m-hafnium oxide, complex of a N-on-O substitution and an O vacancy defect (N_O–v_O) by HSE06 (remark: the host may rearrange around N_O–v_O(+7); N_O–v_O(+7) may not be converged; N_O(+5) may not be converged) -> binding energy Eb for (N_O–v_O)••••••• from N_O••••• + v_O•• (energy released on pairing) -1.21 eV
GaRhSe₃ (No. 11) by HSE06 -> theoretical single-layer band gap 1.60 eV
Ca₂RhAl₃ (No. 194), (101̄1) face, top layer Al, then Rh by r²SCAN -> work function 3.65 eV
monoclinic BaBiO3 (C2/m), (111) surface, ending in O over O and O by r²SCAN -> half the trace of the surface stress tensor (tensile positive) 0.0 N/m
Cu(BF4)2 (C2/m), (010) surface, ending in 2 F over CuB2F4 by r2SCAN+rVV10 -> specific surface energy 0.12 J m⁻²
MgCdTe₂ (No. 8), Li-on-Cd substitution (Li_Cd), site 2a at 0.5 0 0.5 by r2SCAN+rVV10 with HSE06 band edges (remark: further charges may be stable) -> unpaired-electron count n_unp at a net charge of 0 1, unpaired-electron count n_unp at a net charge of -1 0.00
Ag0.5Cu0.5GaO2 (R-3m), random alloy by r²SCAN -> formation energy from the elements -1.45 eV/atom
titanium disulfide (No. 166), H interstitial (Hᵢ) by r2SCAN+rVV10 with HSE06 band edges -> ε(1+/0) − Ev 0.65 eV, Ec − ε(1+/0) 0.00 eV